Calculated properties

| Crystal | Space group | Method | Phonon-limited resistivity at 300 K along the best direction in r2SCAN [μΩ cm] | Ratio of the highest to the lowest resistivity by direction in r2SCAN | Phonon-limited resistivity at 77 K by Ziman's formula in r2SCAN [μΩ cm] | Rise of the phonon-limited resistivity with temperature at 300 K in r2SCAN [% per K] | Drude lifetime of the electrons at 300 K in r2SCAN [fs] | Plasma energy in r2SCAN [eV] |
|---|---|---|---|---|---|---|---|---|
| orthorhombic Sc5PS4 | Immm, no. 71 | DFT (r2SCAN) | 25.23 | 1.05 | 3.55 | 0.371 | 5.7 | 5.75 |
| tetragonal ZrRh2Cu | P4/mmm, no. 123 | DFT (r2SCAN) | 16.95 | 1.47 | 2.99 | 0.359 | 13.2 | 4.41 |
| orthorhombic LiHf2Al5 | Pbam, no. 55 | DFT (r2SCAN) | 9.30 | 1.09 | 1.10 | 0.393 | 21.0 | 4.93 |
| rhombohedral YHfN2 | R-3m, no. 166 | DFT (r2SCAN) | 11.40 | 1.13 | 0.94 | 0.461 | 9.6 | 6.41 |
| CrB-type MoB | - | DFT (r2SCAN) | 10.56 | 1.52 | 1.07 | 0.425 | 8.2 | 6.87 |
| trigonal Hf2ZrC3 | P-3m1, no. 164 | DFT (r2SCAN) | 14.41 | 1.01 | 0.95 | 0.509 | 27.2 | 3.52 |
| tetragonal Ta2Si | I4/mcm, no. 140 | DFT (r2SCAN) | 27.98 | 1.55 | 6.16 | 0.362 | 10.2 | 3.63 |
| orthorhombic HfCoAl2 | Cmcm, no. 63 | DFT (r2SCAN) | 16.76 | 2.84 | 4.00 | 0.371 | 11.8 | 3.93 |